Q: What does HISS give for an N vacancy near the interface of Si3N4 on the polar faces of Al0.25Ga0.75N (N-face (000-1) Al0.25Ga0.75N/a-Si3N4 interface 2, site 1.4 Å into the Si3N4, bonded to 3 Si) (remark: one site in one model; a metastable level in HSE06; the same calculation in HSE06 missed its lab check)?
A: The transition level above valence band of Al0.25Ga0.75N (+1/0) is 3.90 eV.

Task: estimate the r²SCAN result for V_O near the Al2O3/Al0.25Ga0.75N(0001) interface (N-face (000-1) Al0.25Ga0.75N/a-Al2O3 interface 2, site 2.9 Å into the Al2O3, bonded to 3 Al) (remark: one site in one model; a metastable level in HSE06; includes a wider rearrangement of the stack; a lower structure may be missing; the same calculation in HSE06 missed its lab check).
Answer: transition level above valence band of Al0.25Ga0.75N (+2/+1) 1.60 eV